Compound	Space group	Case	Theory	Remark	Result
Ba3CaFe2Se9	P3m1	-	r²SCAN	not the ground state	magnetization M 0.0 μB per atom
AuRhIn2	P4/mmm, #123	-	SevenNet-0 (machine-learned potential)	-	ΔEf -0.2 eV atom⁻¹
Ga5In3N6As2	P3m1	-	PBEsol	without LO-TO splitting	ω_max(Γ) 735 cm-1
ScTaO4	I-4m2, #119	-	r²SCAN	doubtful: two programs disagree under PBEsol	phonon thermal conductivity along the c-axis at 300 K 4.619 W m-1 K-1
InAl2PAs2	I-4m2	-	r²SCAN+D3(BJ)	-	ΔEf -0.5 eV atom⁻¹
Zr2SSeTe2	P3m1	-	r²SCAN+D3(BJ)	-	V/N 28 Å3/atom
Ca2ZnSi	Amm2	-	HSE06	-	theoretical electronic band gap 0.0 eV
LaYPdZn	F-43m	-	PBEsol	-	bulk modulus 73 GPa
TiPt2Se5Te	Cm, #8	under an applied pressure of 6 GPa	r²SCAN+D3(BJ)	-	lattice constant a 6.117 Å; unit cell dimension b 10.77 Å; cell length c 5.954 Å; ρ 8.578 g/cc; average nearest-neighbour interatomic distance 2.485 Å; shortest bond length from Te to its first coordination sphere 2.605 Å
gamma′-Pt3Al	-	(001) in-plane biaxial strain of -3.6%, no out-of-plane cell relaxation	MEAM (force field)	-	E_strained − E_unstrained 79.77 meV atom⁻¹; average in-plane normal stress (+ tensile, − compressive) -27.23 GPa
SrRhF6	R-3, #148	fixed CaRhF6 cell	vdW-DF-cx	-	theoretical electronic band gap 0.0 eV
PdIn	Pm-3m	-2% biaxial strain in the (111) plane	PET-MAD-S 1.6 (machine-learned potential)	-	E_strained − E_unstrained 9.156 meV atom⁻¹; average in-plane normal stress (+ tensile, − compressive) -4.170 GPa